SiC [P63mc], Ni_i at the 90° C-core Shockley partial in the basal plane, 4H polytype, Burgers vector 1/3⟨1-100⟩, line along ⟨11-20⟩, glide plane (0001), core structure: glide set, with the single-period reconstruction, one defect per 12.3 Å of line; r2SCAN meta-GGA; distance between nickel and its closest atom in the bulk, charge 0: 1.98 angstrom; net charge on the nickel atom from Löwdin population analysis, for the bulk defect with total charge 0: 0.68 e; relaxation volume in the bulk, charge state 0: 8.6 Å3
GaP [F-43m], Ni_Ga at the P-core Lomer edge dislocation, Burgers vector 1/2⟨110⟩, line along ⟨110⟩, glide plane (001), core structure: 5/7 ring, one defect per 15.4 Å of line; r2SCAN meta-GGA (remark: the crystal between the cell's cores is strongly sheared); distance between nickel and its closest atom in the bulk, charge -1: 2.27 angstrom; net charge on the nickel atom from Löwdin population analysis, for the bulk defect with total charge -1: 0.83 e; local magnetic moment of Ni in the bulk host, charge state -1 (Hirshfeld partitioning): 1.23 μB